DFT results

NiFe₂NO (space group I4mm), (110)-oriented surface, t_film = 4.0 Å | DFT-LDA | computed band gap 0.00 eV
Ta2NbN3 (space group Amm2), Cl substituting for N (next to 2 Nb and 4 Ta), 1 in 15 | r2SCAN meta-GGA | lattice constant a 2.912 Å | lattice constant b 2.971 Å | lattice constant c 15.46 Å | mean distance from the doped site to its 6 nearest neighbours 2.360 Å | change in volume per atom 2.882 %
ordered CoGe₀.₅Si₀.₅ (space group P2₁), (100)-oriented surface, t_film = 9.1 Å | PET-OMat-S (machine-learned potential) | surface energy 1.41 J/m2
AgCuBr2 (space group P3m1), (11-20) surface, 6.3 Å film | PET-OMat-S (machine-learned potential) | surface energy -0.01 J/m2
Al₃NiPtTi (space group Amm2), (010)-oriented surface, t_film = 5.8 Å | SevenNet-l3i5 (machine-learned potential) | surface energy 1.33 J/m2
tantalum phosphide (space group I4₁md), (110)-oriented surface, t_film = 4.7 Å | DFT (PBE) (remark: doubtful: it includes the strain energy of another functional's geometry) | surface energy 2.00 J/m2
cuprite cuprous oxide | DFT (PBE) | lattice constant a 4.299 Å | density 5.983 g/cm³ | mean distance to the nearest neighbour 1.861 Å | mean distance from Cu to its 2 nearest neighbours 1.861 Å; vs expt.: a = 4.263 Å, density = 6.1 g/cm³
GeSiO4 (space group Pmn21), (100) surface, 7.0 Å film | DFT (PBE) | electron affinity 5.90 eV
Ir3TeSe5 (space group Cm) | PET-OMat-S (machine-learned potential) | transverse speed of sound in a polycrystal 2.151 km/s | elastic Debye temperature 259.3 K
Sr4Fe2NiPtO12 (space group I4/mmm) | PBE+U | net magnetic moment 0.53 μB/atom
Hf4PtCd, (100) film, about 12 Å thick ({001} on the underlying tetragonal axes), with Nb for the outermost Hf | DFT (PBE) | computed band gap 0.00 eV
ordered Na₀.₅K₀.₅Cl (space group R3̄m), (112̄0)-oriented surface, t_film = 8.5 Å | HSE06@PBE | electron affinity 1.46 eV
rhombohedral lanthanum aluminate | DFT (PBEsol) | lattice constant a 5.353 Å | lattice constant c 13.05 Å | density 6.583 g/cm³ | mean distance to the nearest neighbour 2.016 Å | mean distance from Al to its 6 nearest neighbours 1.899 Å; vs expt.: a = 3.793 Å (perovskite, pseudocubic lattice parameter), density = 6.51 g/cm³ (rhombohedral perovskite)
ordered Sb₂S₁.₅Te₁.₅, Br incorporated on the S sublattice (5-fold site) in a sheet, 1 of 6 replaced | DFT (PBEsol) (remark: doubtful) | net spin moment of the cell 0.295 μB | largest spin moment on one atom 0.017 μB
ordered InTe₀.₂₅Se₀.₂₅S₀.₅ (space group P3m1) | DFT-LDA | volume 27.3 Å³/atom
ordered AlSb₀.₂₅P₀.₇₅ (space group P4̄3m) | r2SCAN meta-GGA | volume 22.5 Å³/atom
WSeTe (space group R3m), two-dimensional crystal, 3 ML | MACE-MPA-0+D3(BJ) (machine-learned potential) | cleavage energy 0.69 J/m2
Sn₃SSe₂ (space group P3̄m1), (101̄0)-oriented surface, t_film = 3.6 Å | DFT-LDA (remark: doubtful: it includes the strain energy of another functional's geometry) | surface energy 0.61 J/m2
tantalum pentoxide (space group Cmmm), (010)-oriented surface, t_film = 13.0 Å | HSE06@PBE | electron affinity 3.98 eV; vs expt.: Ta2O5 (phase not stated): electron affinity = 3.3 eV
Cd2AsCl (space group P3m1), (11-20) surface, 8.9 Å film | HSE06 hybrid DFT | ionization energy 5.53 eV
NaNO2 (space group Imm2), (110) surface, 12.1 Å film | HSE06@PBE | electron affinity 2.60 eV
Y2PF3 (space group Cmmm), neutral F vacancy (site 1 of 2), 24-atom cell | r2SCAN meta-GGA | mean outward shift of the defect site's first shell of neighbours 0.125 Å | largest shift of a host atom 0.174 Å
pyrochroite H₂MnO₂ (space group P3̄m1), two-dimensional crystal, 2 ML | LDA+U (remark: not the ground state) | electron affinity 1.24 eV
Ti₂FeP₂Cl₂ (space group Cm), (010)-oriented surface, t_film = 8.2 Å | r2SCAN meta-GGA (remark: doubtful: the gap is so narrow that the bands may be crossed or inverted) | computed smallest direct gap 0.089 eV
InBiMnTe₄ (space group R3m), two-dimensional crystal, 2 ML | PBE+D3(BJ) (remark: doubtful) | work function 4.91 eV
IrCoGeSi (space group P21), (001) surface, 9.4 Å film | SevenNet-0 (machine-learned potential) | surface energy 0.99 J/m2
CuCo (space group P6̄m2) | DFT (PBEsol) | lowest optical phonon at the zone centre (negative if imaginary) 124.7 cm⁻¹
Zr₂Hf₂CN₃ (space group Cmmm) | DFT (PBE) | formation energy -1.60 eV/atom
ordered Hg₀.₅Cd₀.₅Se, (112̄0)-cut slab, approximately 9 Å thick | HSE03 | computed band gap 1.65 eV
ordered LiTa₀.₅Nb₀.₅O₃ (space group R3), Sn incorporated on the Ta sublattice, 1 of 4 replaced | DFT (PBEsol) | net spin moment of the cell 1 μB | largest spin moment on one atom 0.125 μB
W (space group Im-3m), (311) surface, 6.7 Å film | revPBE (remark: doubtful: it includes the strain energy of another functional's geometry) | surface energy 3.93 J/m2; vs expt.: W (Im-3m): mean surface energy = 2.9 J/m²
In₃Sc₄N₇ (space group C2/m), neutral In-site vacancy (site 2 of 2), 42-atom host supercell, chemical potentials taken from the elemental phases | DFT (PBE) | formation energy 3.87 eV